Calculated properties

At the PBEsol level, a complex of an aluminum-site vacancy and nitrogen in an interstitial position in Al₃Nb (space group I4/mmm, tetragonal) (vacancy on the 2b Al site, D022 structure) (remark: not checked against measurements) shows a formation energy relative to that of N's most stable site (extreme Al-rich limit, where a native defect costs no energy) of 2.48 eV, a formation energy relative to that of N's most stable site (extreme Nb-rich limit, where a native defect costs no energy) of 0.29 eV and a formation energy relative to that of N's most stable site (chemical potentials midway between their two extremes) of 0.80 eV.
At the r²SCAN level, a complex of a silicon-site vacancy and nitrogen in an interstitial position in HfSi₂ (space group Cmcm, orthorhombic) (vacancy on the 4c Si site whose nearest neighbor is Si at 2.39 Å) (remark: not checked against measurements) shows a formation energy relative to that of N's most stable site (extreme Hf-rich limit, where a native defect costs no energy) of 0.00 eV, a formation energy relative to that of N's most stable site (extreme Si-rich limit, where a native defect costs no energy) of 1.42 eV and a formation energy relative to that of N's most stable site (chemical potentials midway between their two extremes) of 0.04 eV.